{"compound": "tetragonal Bi3PbIn4 (310) surface", "space_group": "I4/mcm, #140", "method": "r²SCAN+rVV10", "WF [eV]": 4.2}
{"compound": "K2CO3", "space_group": "P63/mmc", "method": "r²SCAN", "net magnetization [μB per atom]": 0.0}
{"compound": "hexagonal Sn3Ti5O (11-22) surface", "space_group": "P63/mcm, #193", "method": "r²SCAN", "surface energy per unit area [J m-2]": 1.3}
{"compound": "Zr2CSe MAX phase", "space_group": "P63/mmc", "system": "(10-12) surface", "method": "r²SCAN+rVV10", "surface energy per unit area [J m-2]": 2.1}
{"compound": "Y6Ir5", "space_group": "I4/mmm", "system": "(001) surface", "method": "r²SCAN", "WF [eV]": 3.8}
{"compound": "RbAg3Sb2", "space_group": "C2/m", "system": "(100) surface", "method": "r²SCAN", "surface energy per unit area [J m-2]": 0.4}
{"compound": "tetragonal Ir4Fe", "space_group": "I4/m, #87", "method": "r²SCAN", "formation energy of the most stable exchange antisite pair [eV]": 0.28}
{"compound": "Ruddlesden-Popper Fe2Sr3O6", "method": "r²SCAN+U", "mass per unit volume [g/cm³]": 5.14, "energy above the convex hull of competing phases [meV/atom]": -19}
{"compound": "tetragonal SnHgNa2S4", "space_group": "I-4, #82", "system": "face: (0 0 1)", "method": "r²SCAN+rVV10, with faces that a learned potential relaxed and DFT didn't", "formation energy of a 5 nm nanoparticle from MLIP-relaxed slabs (no DFT relaxation) [eV per atom]": -0.696}
{"compound": "Na6UMo4O18", "space_group": "P-1", "system": "(001) surface", "method": "r²SCAN", "ionization energy [eV]": 7.3}
{"compound": "cubic Ru27Si26", "space_group": "Pm-3m, #221", "system": "NSP calculation", "method": "r²SCAN", "V/N [A^3/atom]": 12}
{"compound": "Zr3GaC2", "space_group": "P63/mmc", "method": "PBEsol", "V/N [A^3/atom]": 15}
{"compound": "Sr2SeS", "space_group": "R-3m", "method": "r²SCAN", "ε_elec from r2SCAN": 4.49}
{"compound": "monoclinic BiSn4In (111) surface", "space_group": "C2/m, #12", "method": "r²SCAN", "remark": "on (111), C nearest to In, O to In and Sn", "CO2 dissociated-state energy with the fragments next to each other (r2SCAN meta-GGA) [eV]": 1.47}
{"compound": "orthorhombic VBa2Se4", "space_group": "Pnma, #62", "method": "r²SCAN", "E_f [eV per atom]": -1.7}
{"compound": "orthorhombic AlCo2Sc6", "space_group": "Immm, #71", "method": "r²SCAN", "V/N [A^3/atom]": 20}